First-principles data

FeSi-type chromium monosilicide (+1.5% biaxial strain in the (110) plane) was studied in r²SCAN, where its E_strained − E_unstrained equals 7.385 meV atom⁻¹ and its avg. in-plane stress (+ = tension) equals 6.356 GPa.
Al2CoPd2MnTi2 [P-4m2] was studied in PET-OMat-S (machine-learned potential), where its min. optical phonon freq. at Γ (imag. as negative) equals 112.6 1/cm.
Within HSE06, Mo4Nb2V [R3m] is found to have a computed VBM–CBM gap of 0.0 eV.
RbTe [Pbam] (+2.4% uniaxial strain along [100]) was studied in HSE06@PBE, where its computed VBM–CBM gap equals 1.6 eV.
PtCoIr2 [P4mm] (spins up-up-down-down) was studied in PBEsol, where its density of states within about 0.4 eV of the Fermi energy equals 1.265 states/eV per atom and its largest single-site spin moment (m_max) equals 1.314 μ_B.
Within SCAN, Y2Sc2BiS3 [Cmmm] is found to have a density of states within about 0.2 eV of the Fermi energy of 0.416 states/eV per atom.
Within PET-OMat-S (machine-learned potential), SnNb3C [Cmcm] is found to have a bulk modulus K of 159 GPa.
oxygen difluoride (OF2) [P4_2/mnm] was studied in rev-vdW-DF2, where its computed VBM–CBM gap equals 0.7 eV.
Within rev-vdW-DF2, Pt2TaS2Se4 [P3m1] (-1% uniaxial strain along [11-20]) is found to have a density of states within about 0.2 eV of the Fermi energy of 0.287 states/eV per atom, an E_strained − E_unstrained of 0.707 meV atom⁻¹ and a σ (uniaxial, tension positive) of -1.088 GPa.
HgPb2O2Cl2 [C2/m] (+2.4% biaxial strain in the (010) plane) was studied in DSH, where its computed direct band gap equals 4.311 eV and its median of the optical transition energies equals 8.063 eV.
Within PBEsol, Ag2Ba2S2Se [C2/m] is found to have a directionally averaged hole effective mass (harmonic mean) of 0.713 m_e, a modulus of rigidity (Hill average) of 20.05 GPa, a Hill-averaged Young's modulus of 52.35 GPa, a Poisson's ratio νH in the Hill approximation of 0.305 and a speed of sound (longitudinal, polycrystalline) of 3.601 km/s.
Within HSE06, In2Al3N5 [C2/m] (-1% biaxial strain in the (001) plane) is found to have a computed VBM–CBM gap of 3.3 eV.
A 2D slab of Ga2InTeSe2 (+2% uniaxial strain in its plane, at right angles to a shortest lattice vector) was studied in SCAN, where its computed direct band gap equals 1.423 eV.
Al2Ge2TeSe [P2/m] was studied in r2SCAN+rVV10, where its mean bond length between the Ge site and its 4 nearest neighbours equals 2.442 Å.
PdAuSn [F-43m] was studied in MN15-L, where its power reflection coefficient at 589 nm equals 69.86 %, its 589 nm refractive index equals 0.962, its Im(ñ) at 589 nm equals 2.986, its 193 nm refractive index equals 1.219 and its Im(ñ) at 193 nm equals 1.626.
Within SevenNet-l3i5 (machine-learned potential), YMg4Eu3 [P4/mmm] is found to have a min. optical phonon freq. at Γ (imag. as negative) of 38.14 1/cm.